IGZO (P2/m), Zn on the Ga site (Zn_Ga), Ga and Zn ordered in rows, charge +1, spin 1, about Cs symmetry, nucleus: Zn with 5 O at 1.93 to 2.18 Å, part of the defect, 2.07 Å from the atom with the most spin by HSE06 (remark: the isotropic part lacks core polarization) -> ⁶⁷Zn A-tensor principal value closest to zero -12.2 MHz, ⁶⁷Zn HFC tensor eigenvalue of intermediate magnitude -13.6 MHz, zinc-67 hyperfine interaction along the principal axis of strongest coupling -13.7 MHz
wurtzite zinc oxide, substitutional Cu on the Zn site complexed with an O vacancy (Cu_Zn–V_O), charge +2, spin 1/2, about Cs symmetry, nucleus: Zn with 4 O at 1.96 to 2.02 Å, 3.09 Å from the atom with the most spin, mean of 2 alike by HSE06 (remark: the isotropic part lacks core polarization) -> ⁶⁷Zn A-tensor principal value closest to zero -1.62 MHz, ⁶⁷Zn HFC tensor eigenvalue of intermediate magnitude -1.78 MHz, zinc-67 hyperfine interaction along the principal axis of strongest coupling -2.37 MHz
diamond cubic Si (Fd-3m), Zn on Si's site next to interstitial O, charge -1, spin 1/2, about Cs symmetry, nucleus: Zn with 4 Si at 2.34 to 2.48 Å, part of the defect, 2.48 Å from the atom with the most spin by HSE06 (remark: the isotropic part lacks core polarization) -> ⁶⁷Zn A-tensor principal value closest to zero 9.57 MHz, ⁶⁷Zn HFC tensor eigenvalue of intermediate magnitude -23.1 MHz, zinc-67 hyperfine interaction along the principal axis of strongest coupling -27.0 MHz